Simulation summary

r2SCAN+rVV10 run on NaSbTe2 [Fd-3m], (311)-oriented surface finished: surface energy = 0.41 J/m2
r2SCAN+rVV10 run on C12H10 [P21/c], (21-1) surface finished: surface energy = 0.14 J/m2
r2SCAN+U run on MgNiMnF6 [Pna2_1], (010)-oriented surface finished: surface energy = 0.81 J/m2
DFT-r2SCAN run on Ca2Mg2Cu6Zn9 [R-3m], (01-12)-oriented surface finished: surface energy = 1.07 J/m2